First-principles data

When Ba₃CoO₆ in C2/m (at the lattice parameters of Ba₃IrO₆) is calculated with optPBE-vdW, the calculated band-gap energy is 0.0 eV.
When Ba3Sb2O8 in R-3m is calculated with LDA (remark: doubtful: it includes the strain energy of another functional's geometry), the formation energy is -2.4 eV per atom.
When Ba₂In₂O₅ in P4/mmm is calculated with TM (remark: doubtful: the gap is so narrow that the bands may be inverted), the conduction-band effective mass is 0.17 mₑ.
When CoPtF6 in R-3 (+1.6% biaxial strain in the (10-10) plane) is calculated with SevenNet-l3i5 (machine-learned potential), the lowest zone-center optical phonon frequency (negative if imaginary) is 87.30 cm-1.